Simulation summary

At the DD-PBE0 on HSE06 geometries level, the F_C-B_Si associate in 4H-SiC (4H polytype, charge +1, spin 1/2, on the hexagonal site of Si and the quasi-cubic site of C, about C1 symmetry, nucleus: Si with 4 C at 1.88 to 1.89 Å, 2.89 Å from the atom with the most spin) (remark: this charge is never the stable one; the isotropic part lacks core polarization) shows an A_iso(²⁹Si) of -30.2 MHz and an anisotropic HF interaction constant b for ²⁹Si (defined by A∥ = a + 2b) of -1.59 MHz.
At the PBEsol on HSE06 geometries level, the H_i-S_O associate in alpha-quartz SiO2 (charge 0, spin 1/2, about C1 symmetry, nucleus: Si with 3 O at 1.60 to 1.61 Å and 1 S at 2.08 Å, 2.91 Å from the atom with the most spin) (remark: this charge is never the stable one; the isotropic part lacks core polarization) shows an A_iso(²⁹Si) of -8.88 MHz and an anisotropic HF interaction constant b for ²⁹Si (defined by A∥ = a + 2b) of -1.82 MHz.
According to r²SCAN on HSE06 geometries, a W_Si center in c-Si (charge -1, spin 1/2, about D2d symmetry, nucleus: Si with 4 Si at 2.35 to 2.36 Å, 3.87 Å from the atom with the most spin, mean of 4 alike) (remark: the isotropic part lacks core polarization) has an A_iso(²⁹Si) of -45.5 MHz and an anisotropic HF interaction constant b for ²⁹Si (defined by A∥ = a + 2b) of -2.48 MHz.
At the DD-PBE0 on HSE06 geometries level, the Ge_Si-Ge_Si associate in β-Si3N4 (charge -1, spin 1/2, about C1 symmetry, nucleus: Si with 4 N at 1.66 to 1.74 Å, 3.07 Å from the atom with the most spin) (remark: this charge is never the stable one; the isotropic part lacks core polarization) shows an A_iso(²⁹Si) of -40.8 MHz and an anisotropic HF interaction constant b for ²⁹Si (defined by A∥ = a + 2b) of -4.57 MHz.
At the DD-PBE0 on HSE06 geometries level, a Mn_Hf center in HfSiO4 [I41/amd, tetragonal] (charge -2, spin 5/2, about D2d symmetry, nucleus: Si with 4 O at 1.60 to 1.64 Å, 3.61 Å from the atom with the most spin, mean of 4 alike) (remark: the isotropic part lacks core polarization) shows an A_iso(²⁹Si) of -2.18 MHz and an anisotropic HF interaction constant b for ²⁹Si (defined by A∥ = a + 2b) of -0.40 MHz.